Computed values

crystal, symmetry, theory, remark, mixing energy relative to Y4P2S3 and Y4As2S3 in the P-6m2 structure [meV atom⁻¹]
hexagonal Y4AsPS3, "P-6m2, #187", DFT-HSE06, doubtful: it includes the strain energy of another functional's geometry, 8.932